zinc monoxide (ZnO), defect pair of Ag substituting for Zn and In substituting for Zn, charge +1, spin 1/2, about C1 symmetry, nucleus: Zn with 4 O at 1.96 to 1.99 Å, 3.06 Å from the atom with the most spin
functional: PBEsol on HSE06 geometries
remark: the isotropic part lacks core polarization
⁶⁷Zn isotropic hyperfine interaction A_iso: -4.92 MHz
⁶⁷Zn anisotropic hyperfine constant b (A∥ = a + 2b): 1.17 MHz

aluminium nitride (AlN), defect pair of Ga substituting for Al and Zn substituting for Al, charge +1, spin 1, about Cs symmetry, nucleus: Zn with 4 N at 1.92 to 2.15 Å, part of the defect, 2.15 Å from the atom with the most spin
functional: DD-PBE0 on HSE06 geometries
remark: the isotropic part lacks core polarization
⁶⁷Zn isotropic hyperfine interaction A_iso: -67.4 MHz
⁶⁷Zn anisotropic hyperfine constant b (A∥ = a + 2b): -2.14 MHz